marcasite-type ruthenium diantimonide by r²SCAN → longitudinal velocity of sound 5.26 km s⁻¹, transverse sound velocity 3.16 km s⁻¹
stannite-type CCoTS by r²SCAN+rVV10 → cell parameter a 5.353 Å, c lattice constant 10.665 Å [measured: a = 5.399 Å (tetragonal)]